Simulation summary

With rev-vdW-DF2, we obtain for a Zr adatom on bare RuAl(110) (remark: the same calculation in r2SCAN+rVV10 missed its lab check on barriers) a hopping diffusion barrier in the easiest direction of 1.185 eV and a hopping diffusion barrier in the second easiest direction of 1.205 eV.